Zn at the Σ7(111) twist GB in fcc Cu, solute at its minimum-energy site, area per solute 1.16 nm² / r²SCAN / d_min(Zn-Cu) at the Zn solute: 2.36 Å / net Bader charge of the Zn solute: 0.24 e / V_Voronoi of the Zn solute: 12.1 Å^3